- Na2PdC2 (space group P-3m1, no. 164), uniaxial ε_[0001] = -3.6%, ε_⊥ = 0: PET-MAD-S 1.6+D3(BJ) (machine-learned potential) strain energy per atom 29.74 meV per atom, uniaxial stress (+ tensile, − compressive) -16.42 GPa